Simulation summary

According to r2SCAN, a Ge_Fe⁰ center in CaMnFeGe₂ (space group I4̄m2) (25 atoms per supercell, pure elements as reference) has a formation energy E_f of 0.1 eV.
At the PBEsol level, a V_Mo⁰ center (next to 8 Mo) in TiNb₂Mo₃ (space group Cmm2) (24 atoms per supercell, pure elements as reference) shows a formation energy E_f of 3.7 eV.
According to r2SCAN+D3(BJ), a V_Bi⁰ center (6-fold site) in ikunolite (Bi₄S₃) (space group R3̄m) (bismuth-rich, 28 atoms/cell) has a formation energy E_f of 1.1 eV.
According to rev-vdW-DF2, a neutral N vacancy (next to 1 Al, 3 Sc and 2 Y) in YSc3Al2N6 (space group C2/m) (36-atom cell, from the pure elements) (remark: doubtful: it includes the strain energy of another functional's geometry) has a formation energy E_f of 3.8 eV.
According to PBEsol, a V_N⁰ center (next to 1 Ti and 5 Zr) in Zr₂TiNbN₄ (space group P4mm) (32 atoms per supercell, pure elements as reference) has a formation energy E_f of 3.4 eV.
According to vdW-DF3-opt2, a V_Sr⁰ center in Sr₂HgGe (space group Fm3̄m) (32 atoms per supercell, pure elements as reference) (remark: doubtful: it includes the strain energy of another functional's geometry) has a formation energy E_f of 2.4 eV.
At the SevenNet-l3i5 (machine-learned potential) level, an Al_Ru⁰ center in MoRu₄Al₃ (space group P4/mmm) (32 atoms per supercell, pure elements as reference) shows a formation energy E_f of 0.2 eV.
At the r2SCAN+rVV10 level, a V_Mo⁰ center (next to 12 Fe, 3 Mo and 1 W) in ordered W₀.₂₅Mo₀.₇₅Fe₂ (space group P3m1) (36 atoms per supercell, pure elements as reference) (remark: doubtful: it includes the strain energy of another functional's geometry) shows a formation energy E_f of 3.6 eV.
At the vdW-DF-cx level, a neutral Pd vacancy in V3Mo2Pd (space group P4/mmm) (24-atom cell, from the pure elements) (remark: doubtful: it includes the strain energy of another functional's geometry) shows a formation energy E_f of 2.5 eV.
According to PET-OMat-S (machine-learned potential), an Al_Si⁰ center in La₃PdAl₃Si₂ (space group P31m) (27 atoms per supercell, pure elements as reference) has a formation energy E_f of 0.7 eV.
At the GAM level, a Nᵢ⁰ center in BaMg₄In₈ (space group C2/m) (26 atoms per supercell, pure elements as reference) (remark: doubtful: it includes the strain energy of another functional's geometry) shows a formation energy E_f of 1.7 eV.
According to r2SCAN, an Oᵢ⁰ center in RbNaTeBr₆ (space group P312) (27 atoms per supercell, pure elements as reference) has a formation energy E_f of 0.2 eV.